First-principles data

Sn-substituted 3C-SiC (F-43m, 0.926% of the C sublattice, dopant concentration 4.5×10²⁰ cm⁻³), periodic charge-neutral doping, pristine r2SCAN lattice constants, SOC not included; TASK on r2SCAN geometries (remark: not checked against measurements); rms electron–impurity matrix element times supercell volume at momentum transfer 1.44 Å⁻¹, 0.00 eV from the band edge: 110 eV Å³